Simulation summary

Si substituting for C in W2Cr2CN3 in P-6m2 (1 in 4) was studied in vdW-DF, where its density of states within about 0.4 eV of the Fermi level equals 0.564 states/eV per atom.
Mo substituting for W in TaV2W2Si10 in I4/mmm (25% Mo) was studied in r²SCAN+SOC, where its density of states within about 0.4 eV of the Fermi level equals 0.273 states/eV per atom.
LaTiNi2Ge2 in P-3m1 was studied in GGA-PBEsol, where its volume equals 16.9 Å³ per atom.
Within r²SCAN, Ta14AuS2 in R-3 is found to have a density of states within about 0.4 eV of the Fermi level of 0.629 states/eV per atom.
Within PET-OMat-S (machine-learned potential), the (11-20) face of CdZn4Se2Te3 in R3m (6.3 Å film) is found to have a surface energy of 0.21 J/m².
A neutral Y vacancy (site 1 of 2) in Y8InSn5 in I-4 (28-atom cell) was studied in HSE06 (remark: doubtful: the average over energy may be far from the value at the Fermi level itself, and can even change the other way), where its density of states within about 0.4 eV of the Fermi level equals 0.442 states/eV per atom.
Ag2Cu5 in I4/mmm was studied in EAM (force field), where its elastic constant C44 equals 66.25 GPa, its Poisson's ratio (Hill average) equals 0.353, its longitudinal speed of sound in a polycrystal equals 4.565 km/s, its transverse speed of sound in a polycrystal equals 2.174 km/s and its elastic Debye temperature equals 307.0 K.
Within HSE06, Ni_Rh (next to 5 Rh and 7 Ru) in Ru5Rh7 in P2/m (1 in 14) is found to have a substitution energy of 0.53 eV.
Sb_Au in Ti3AuH3 in Pm-3n (1 in 4) was studied in SG4, where its density of states within about 0.4 eV of the Fermi level equals 0.553 states/eV per atom.
CsRbPuO2Br4 in Cm was studied in r²SCAN (remark: doubtful: it includes the strain energy of another functional's geometry), where its energy of mixing from Cs2PuO2Br4 and Rb2PuO2Br4 in the C2/m structure equals -12.11 meV/atom.
The (100) face of CuGaAl in P4/nmm (10.2 Å film) was studied in r²SCAN+D3(BJ) (remark: doubtful), where its work function equals 4.57 eV.
Within r²SCAN, Lu_Mg (site 2 of 2) in MgBiO3 in R3 (1 in 8) is found to have a substitution energy of -2.38 eV.